- BaAgF5 (P-1, #2), O_F center (site 2 of 5), sublattice concentration 1/20: hybrid DFT (HSE06) calculated gap between filled and empty levels 2.970 eV, net spin moment of the cell 1 μB, largest spin moment on one atom 0.911 μB
- Mn5Ge (Cmmm, #65): DFT (r2SCAN) (remark: doubtful: it includes the strain energy of another functional's geometry) formation energy 0.11 eV per atom
- ZrIrSi, (100)-oriented film, thickness ≈ 13 Å: MS-B86bl density of states within about 0.2 eV of the Fermi level 0.636 states/eV per atom
- AuCu2Zn (Pmm2), (110) surface, 6.5 Å film: vdW-DF-C09 (remark: doubtful: it includes the strain energy of another functional's geometry) surface energy 1.73 J/m²
- Ge2Si5C(0 1 0) (Cm, #8), 9.2 Å thick film: HSEsol ionization potential 5.02 eV
- alpha-V2O5 (Pmmn, #59), Al_V center, sublattice concentration 1/8: N12 net spin moment of the cell 2 μB, largest spin moment on one atom 1.323 μB
- Mg2CdS2Se (Cmc21, #36): DFT (PBEsol) mean electron effective mass 0.21 electron masses
- Li2MnF5 (C2/c, #15), V_F^× center (next to 3 Li and 1 Mn), 32 atoms per supercell, pure elements as reference: DFT (PBEsol) formation energy 3.85 eV
- defect stannite ZnGa2Se4: DFT (r2SCAN) lattice constant a 5.463 Å, lattice constant c 11.28 Å
- BaLaTe2 (P4/mmm, #123), Se_Te center (next to 4 Ba and 2 La), sublattice concentration 1/16: HSE12 density of states within about 0.4 eV of the Fermi level 0.347 states/eV per atom
- ordered HgS0.25Se0.5Te0.25 (P1, #1), In_Hg center (next to 1 S, 1 Se and 2 Te), sublattice concentration 1/16: DFT (r2SCAN) calculated gap between filled and empty levels 0.000 eV
- SnAs (R3m, #160), atomically thin sheet, 3 ML: HSE06+D3(BJ) (remark: doubtful) electron affinity 4.31 eV
- ScGe(1 0 1) (I41/amd, #141), 7.6 Å thick film: AM05 (remark: doubtful: it includes the strain energy of another functional's geometry) surface energy 1.54 J/m²
- La3Cu4P4 (Immm, #71), C_i^× center, supercell size: 33 atoms: DFT (PBEsol) density of states within about 0.4 eV of the Fermi level 0.354 states/eV per atom
- SrPtPd2As (C2/m, #12): r2SCAN+SOC density of states within about 0.4 eV of the Fermi level 0.449 states/eV per atom
- ZrCuGa(11-20) (P-6m2, #187), 4.1 Å thick film: DFT (LDA) (remark: doubtful: it includes the strain energy of another functional's geometry) surface energy 2.18 J/m²
- YRhAu2 (I-4m2), neutral Rh-on-Au antisite (site 2 of 2), 32-atom cell: HISS density of states within about 0.4 eV of the Fermi level 0.324 states/eV per atom
- Pt2CoPdNi12 (Fmm2, #42): DFT (r2SCAN) density of states within about 0.4 eV of the Fermi level 1.254 states/eV per atom, spin polarisation near the Fermi level -76.80 %, largest spin moment on one atom 2.098 μB, energy of mixing from PtCoNi6 and PtPdNi6 in the Pmm2 structure -4.558 meV/atom
- Y4InSe3 (I4/mmm), neutral In vacancy, 32-atom cell, from the pure elements: MACE-MPA-0 (machine-learned potential) formation energy 1.30 eV
- Sr4BiTe2Br (I4/mmm, #139): DFT (r2SCAN) lattice constant a 6.675 Å, lattice constant c 13.49 Å
- Mg6FeO8 (Fm-3m, #225), F_O center (5-fold site), sublattice concentration 1/16: optB88-vdW density of states within about 0.4 eV of the Fermi level 0.234 states/eV per atom, spin polarisation near the Fermi level -96.30 %, net spin moment of the cell 5 μB, largest spin moment on one atom 2.730 μB
- CaAuBi (F-43m, #216), Lu_Ca center, sublattice concentration 1/8: hybrid DFT (HSE06) density of states within about 0.4 eV of the Fermi level 0.188 states/eV per atom
- BaPdSnSi2 (I4mm, #107), Si_Sn^× center, supercell size: 25 atoms: hybrid DFT (HSE06) density of states within about 0.4 eV of the Fermi level 0.301 states/eV per atom
- SrPd4Si2 (P42/mnm), (001) surface, 9.4 Å film: DFT (r2SCAN) calculated band gap 0.00 eV
- CaBe2P2(10-11) (P-3m1, #164), 8.7 Å thick film: rSCAN ionization potential 4.07 eV
- Mn2RhSe4 (P1, #1), V_Mn^× center (6-fold site), supercell size: 35 atoms: DFT (PBEsol) (remark: doubtful: the result may have an error that comes from the set-up or the analysis) net spin moment of the cell 2.579 μB
- BaGaTaO5 (C2/c, #15): r2SCAN+D3(BJ) hole mass (harmonic mean over directions) 2.786 m_e
- TiVFeCo (F-43m, #216), Nb_Ti center, sublattice concentration 1/8: DFT (r2SCAN) (remark: doubtful) density of states within about 0.4 eV of the Fermi level 0.773 states/eV per atom, spin polarisation near the Fermi level 55.48 %, net spin moment of the cell 15.41 μB, largest spin moment on one atom 1.713 μB
- Nb4MoCN4 (P3m1, #156), V_Mo^× center, 40 atoms per supercell, pure elements as reference: rev-vdW-DF2 (remark: doubtful: it includes the strain energy of another functional's geometry) formation energy 4.96 eV
- TaMoSe4 (Cm), sheet, 1 layer: rev-vdW-DF2 ionization potential 5.46 eV
- Ga3Al4N3As4 (Imm2, #44): PET-MAD-S 1.6 (machine-learned potential) shear modulus (Hill average) 57.23 GPa, Young's modulus (Hill average) 144.7 GPa, Poisson's ratio (Hill average) 0.264, Vickers hardness (empirical estimate) 8.642 GPa
- ordered Hf0.25Zr0.5Ti0.25N (P3m1, #156): MS1 (remark: doubtful: it includes the strain energy of another functional's geometry) formation energy -1.68 eV per atom